Computed values

Formula	System	Functional	Remark	Energy to move that N into the electrode [eV]
wurtzite-phase Al₀.₆₇Sc₀.₃₃N(0001) layer between two aluminum (111) contacts held at the same potential	8 cation planes thick, ordered alloy with zigzag chains of the rarer cation, fcc Al strained to fit the film, abrupt single-domain model, polarized from bottom to top, with one N moved from the film's outermost layer into the electrode at the top interface, one per 55 Å², neutral cell	LDA on r2SCAN+rVV10 geometries	not checked against measurements; an electrode reconstructed	2.30